GGA-PBEsol predicts that Y6Ni3PtAg6 in P-6 has a computed band gap of 0.00 eV. GGA-PBEsol gives a Ca4PtAu(001) slab in #15 (thickness t = 8.2 Å) a work function of 2.96 eV. vdW-DF-cx gives Al_{Pb} (site 1 of 2) in Pb2HfSnO6 in #146 (site fraction 1/6) (remark: doubtful: it includes the strain energy of another functional's geometry) a substitution energy of -1.53 eV. HSE predicts that O_{i}^× in In6GaSb7 in #1 (28-atom host supercell) has a computed widest gap near the Fermi level of 0.459 eV and a computed gap between filled and empty levels of 0.459 eV. HSE predicts that CsMgZn3P3 in #25 has a hole mass (harmonic mean over directions) of 0.439 m_e. r²SCAN predicts that V_{Y}^× (site 1 of 3) in Y2Se3 in #12 (30-atom simulation cell, Se-rich chemical potentials) has a defect formation energy of 3.60 eV. PET-OMat-S (machine-learned potential) gives Mo3Ag in #65 a volume of 16.2 Å³ per atom. r²SCAN gives Te_{Se} (site 4 of 4) in ordered Sn0.25Ge0.75Se2 in #5 (site fraction 1/24) a substitution energy of 0.48 eV. vdW-DF3-opt1 gives Sb_{In}^× (next to 4 Sb) in In3Al4As4Sb3 in #1 (42-atom host supercell, chemical potentials taken from the elemental phases) (remark: doubtful: it includes the strain energy of another functional's geometry) a defect formation energy of 1.30 eV. r²SCAN predicts that GaIn4BP6 in #8 has a hole mass (harmonic mean over directions) of 0.228 m_e. HSE12s gives a MnNiCu2(100) slab in #139 (thickness t = 7.0 Å) a computed band gap of 0.00 eV. optB86b-vdW gives a (110) film of BeSnSb2 (~11 Å thick, indexed on the ordered crystal's axes, outermost Sb replaced by P) an ionization potential of 4.90 eV. r²SCAN gives Ti_{Ru} in B20 RuGe in #198 (site fraction 1/16) a lattice constant a of 4.861 Å, a mean distance from the doped site to its 13 nearest neighbours of 2.778 Å and a change in volume per atom of 0.453 %. WC gives the (100) surface of CaPtGeSi2 in I4mm (12.8 Å film) a density of states within about 0.2 eV of the Fermi level of 0.345 states/eV per atom. r²SCAN predicts that a RbInPo(110) slab in #63 (thickness t = 8.9 Å) has a mean distance to the nearest neighbour of 3.132 Å, a distance between the film's outermost nuclei of 7.192 Å and a shortest distance between two atoms of 2.825 Å. GGA-PBEsol gives the (110) surface of MgTiIrAl in F-43m (4.4 Å film) a work function of 4.13 eV. r²SCAN gives a V2Ru(001) slab in #63 (thickness t = 8.4 Å) a density of states within about 0.2 eV of the Fermi level of 1.018 states/eV per atom. PET-OMat-S (machine-learned potential) gives V_{Ge}^× (next to 1 Ge and 3 Si) in GeSi2 in #38 (36-atom simulation cell, Ge-rich chemical potentials) a defect formation energy of 3.31 eV. GGA-PBEsol gives LaCoNiAs2 in I-4m2 a lattice constant a of 4.058 Å, a lattice constant c of 10.12 Å, a density of 8.102 g/cm³, a mean distance to the nearest neighbour of 2.503 Å and a shortest distance between two atoms of 2.333 Å. HSE predicts that V_{Te}^× (site 3 of 4) in a sheet of ReTe2 (36-atom host supercell) has a height between the outermost atoms of 4.128 Å, a mean outward shift of the defect site's first shell of neighbours of -0.003 Å and a largest shift of a host atom of 0.185 Å. r2SCAN+D3(BJ) predicts that MgRh2Si in #225 has an energy of formation of -0.84 eV per atom. HSE gives CsYbCoS3 in #63 a density of states within about 0.4 eV of the Fermi level of 0.027 states/eV per atom, a spin polarisation near the Fermi level of -33.04 % and a largest spin moment on one atom of 2.294 μB. PET-MAD-S 1.6 (machine-learned potential) gives Mg14YSc in #123 a bulk modulus of 35 GPa. TM gives a neutral Sb vacancy (next to 1 Al and 3 In) in In6AlP5Sb2 in R3m (42-atom cell, from the pure elements) (remark: doubtful: it includes the strain energy of another functional's geometry) a defect formation energy of 1.54 eV.